DFT results

Calculations on the (011) face of Ti3IrN (space group Cmcm) with DFT (PBEsol) yield a WF of 3.93 eV.

With r2SCAN+rVV10, we obtain for RhGa15Ge4Sb8Te4 (space group Cm) a ρ of 5.61 g/cm3, an energy relative to the most stable decomposition products of 89 meV atom⁻¹, an atomization energy per atom of 3.30 eV/atom and a DOS(EF) of 0.16 per eV per atom.

Calculations on the (0001) face of FePd2 (space group P-3m1) with r2SCAN meta-GGA yield a WF of 4.62 eV.

With r2SCAN meta-GGA, we obtain for Y2Rh3Sn5 (space group Cmc21) a bulk modulus B0 of 110 GPa.

With r2SCAN meta-GGA, we obtain for Nb20Si12C (space group P-31m) (ISPIN = 1) a ρ of 7.04 g/cm3, an atomization energy per atom of 6.52 eV/atom and a DOS(EF) of 0.422 per eV per atom.

Calculations on the (010) face of ScIn2 (space group Cmmm) with r2SCAN meta-GGA (remark: on (010), O next to Sc, H to In and Sc) yield a r2SCAN H2O* dissociation barrier of 0.79 eV and a r2SCAN transition-state energy for H2O dissociation of -0.11 eV.

Calculations on rock-salt TiC (space group Fm-3m) (no spin) with r2SCAN meta-GGA yield a ρ of 4.91 g/cm3, an atomization energy per atom of 7.12 eV/atom and a DOS(EF) of 0.123 per eV per atom. As measured, TiC (face-centred cubic, Fm-3m) has a density of 4.93 g/cm³ (298 K). As measured, TiC (rock salt, Fm-3m) has a cohesive energy of 7.3 eV per atom.

Calculations on AgCd3 (space group P-6m2) with r2SCAN meta-GGA yield a shear modulus of 26 GPa and an elastic modulus (E) of 69 GPa.

Calculations on NaV8O14 (space group Pmc2_1) with r2SCAN meta-GGA yield a formation energy per atom of -2.47 eV/atom.

With an optimally tuned hybrid with spin-orbit coupling, we obtain for LaTiO2N (space group I212121) a theoretical bandgap energy of 2.14 eV.

Calculations on La3Zn4Si4 (space group Immm) with r2SCAN+rVV10 yield a formation energy per atom of -0.66 eV/atom.

With r2SCAN+rVV10, we obtain for a neutral vacant Zn site in Sr2AgZn7 (space group Amm2) (Zn-rich regime) a defect formation energy of 0.66 eV.